Calculations on PtRhV4 (F-43m) with MS-B86bl yield a theoretical energy gap of 0.0 eV.

Calculations on ZrLiCsF6 (P312) ((0001)-plane biaxial strain: +1.5%) with evGW0@r2SCAN yield a theoretical energy gap of 11.1 eV.

With HSE06+D3, we obtain for C30H20 (P-1) a theoretical energy gap of 2.1 eV.

Calculations on Bi2Ba2O5 (P21/c) (P = 4.5 GPa) with hybrid DFT (HSE06) yield a theoretical energy gap of 2.7 eV.